First-principles data

Ta4C2N (P63/mmc) | r²SCAN+rVV10 | magnetic moment: 0.00 Bohr magnetons per atom
PbTi$_{3}$O$_{7}$ (P2$_{1}$/m) | r2SCAN | magnetic moment: 0.00 Bohr magnetons per atom
Li3Zn2Be8B3O16 (P-4) | r2SCAN | magnetic moment: 0.00 Bohr magnetons per atom
W$_{7}$ReC$_{8}$ (P$\bar{6}$m2) | r2SCAN | magnetic moment: 0.00 Bohr magnetons per atom
Ta$_{4}$Ni$_{3}$B$_{2}$ (P$\bar{6}$2m) | r2SCAN (remark: the magnetic order is undecided) | magnetic moment: 0.06 Bohr magnetons per atom
NdMg2Pt (Cmcm) | r2SCAN (remark: 4f moments left out) | magnetic moment: 0.00 Bohr magnetons per atom
TiTa$_{3}$C$_{2}$ (P2$_{1}$/c) | r2SCAN | magnetic moment: 0.00 Bohr magnetons per atom
InGeSbO6 (P321) | r²SCAN+rVV10 | magnetic moment: 0.00 Bohr magnetons per atom
Nb3SnP2 (P-6m2) | r2SCAN | magnetic moment: 0.00 Bohr magnetons per atom
Nb$_{3}$N$_{2}$ (Immm) | r²SCAN+rVV10 | magnetic moment: 0.00 Bohr magnetons per atom
Ta$_{4}$Co$_{5}$Si$_{3}$ (Amm2) | r2SCAN (remark: the magnetic order is undecided) | magnetic moment: 0.07 Bohr magnetons per atom
In3Zr4SnTe4 (P-4m2) | r2SCAN | magnetic moment: 0.00 Bohr magnetons per atom